{"formula": "SnAl4Ga2LiAs7", "sg": "#160", "case": "temperature: 300", "xc": "DFT-HSE06", "mean lattice thermal conductivity with one isotope of each element at 300 K by the Boltzmann equation in HSE06 [W/(m K)]": 15.16, "share of the heat-carrying phonons' scattering that is by four-phonon collisions at 300 K by the Boltzmann equation in HSE06 [%]": 11.6, "free path beyond which half of the heat is carried at 300 K by the Boltzmann equation in HSE06 [nm]": 88.3}
{"formula": "WFeBaKO5F", "sg": "#5", "xc": "r2SCAN+U", "volume [Å³/atom]": 14}
{"formula": "Nb4CaNa3O12", "sg": "#6", "xc": "r2SCAN+rVV10", "formation energy [eV/atom]": -2.9}
{"formula": "Sn2Rb6O7", "sg": "#4", "xc": "DFT-r2SCAN", "energy above competing phases [meV/atom]": 25}
{"formula": "aluminum antimonate", "sg": "#109", "xc": "DFT-r2SCAN", "volume [Å³/atom]": 10}
{"formula": "monoclinic tungsten dioxide", "sg": "#14", "xc": "Boltzmann equation in r2SCAN+U", "share of the lattice thermal conductivity that is tunnelling between modes at 300 K by the Boltzmann equation in r2SCAN+U [%]": 1.43, "mean width of the phonons, as a share of their frequency, at 300 K by the Boltzmann equation in r2SCAN+U [%]": 0.91}
{"formula": "Pt3S2", "sg": "Immm", "xc": "r2SCAN+rVV10", "width of the hyperbolic range of photon energy [eV]": 0.00, "chroma C*": 2, "lightness L*": 73, "redness a*": -1, "yellowness b*": 2, "least plasma energy over polarisations [eV]": 3.94}
{"formula": "Mn4CsO8", "sg": "#8", "xc": "DFT-HSE06", "theoretical band gap [eV]": 2.1}
{"formula": "TlSbSe2", "sg": "#14", "xc": "r2SCAN+rVV10", "formation energy [eV/atom]": -0.4}
{"formula": "RuSnCrO6", "sg": "#102", "xc": "r2SCAN+U", "formation energy [eV/atom]": -1.8}
{"formula": "Ti2O3F2", "sg": "#15", "xc": "DFT-r2SCAN", "formation energy [eV/atom]": -3.5}
{"formula": "Ag2LiSbSeS3", "sg": "#14", "xc": "DFT-r2SCAN", "net magnetic moment [μB/atom]": 0.0}
{"formula": "AlGa2Ru (111)", "sg": "#136", "xc": "DFT-r2SCAN", "work function [eV]": 4.4}
{"formula": "Ga4Ni8NbMg3", "sg": "#221", "xc": "a learned potential, quasi-harmonic to first order, on a structure that the potential relaxed and DFT didn't", "thermal expansion along c at 300 K by a learned potential [10⁻⁶/K]": 14.7}
{"formula": "Ge3Si", "sg": "#156", "xc": "DFT-r2SCAN", "bulk modulus [GPa]": 78}
{"formula": "As2TeO8", "sg": "P21/c", "xc": "DFT-HSE06", "net magnetic moment [μB/atom]": 0.0}
{"formula": "InYO2F2 (10-1)", "sg": "#4", "xc": "DFT-r2SCAN", "surface energy [J/m2]": 0.9}
{"formula": "KLa2Sc2Ru2As2O5", "sg": "I4/mmm", "case": "(001) surface", "xc": "DFT-r2SCAN", "surface energy [J/m2]": 1.3}
{"formula": "AlLaLi2Se4", "sg": "#121", "xc": "DFT-r2SCAN", "volume [Å³/atom]": 23}
{"formula": "WZrBa2O6", "sg": "#225", "xc": "DFT-r2SCAN", "formation energy [eV/atom]": -3.1}
{"formula": "Zn2Te3O8", "sg": "#15", "case": "temperature: 900, bands: hse06, carriers: electrons, doping: 19", "xc": "strained cells' stresses (r2SCAN)", "longitudinal modulus, as AMSET was given it [GPa]": 75}
{"formula": "Y3GaC", "sg": "Pm-3m", "xc": "DFT (LDA)", "shear modulus [GPa]": 69, "Young's modulus [GPa]": 163}
{"formula": "SmTl2Cl5", "sg": "#62", "xc": "r2SCAN+rVV10", "volume [Å³/atom]": 27}
{"formula": "chalcopyrite BeSiP2", "xc": "r2SCAN+rVV10", "net magnetic moment [μB/atom]": 0.0}